Simulation summary

DFT-LDA gives COS in R3m ((10-10) in-plane biaxial strain of +1%) an atomic volume of 18.0 Å^3/atom. HSEsol gives Pd4Ge in P4/nbm an atomic volume of 15.2 Å^3/atom.